Computed values

With r²SCAN, we obtain for Hg2In8SnSe3S13 (R3m) a calculated band gap of 0.49 eV.
Calculations on cubic Ca₇HgO₈ (Fm3̄m, #225) with r²SCAN yield a calculated band gap of 2.43 eV.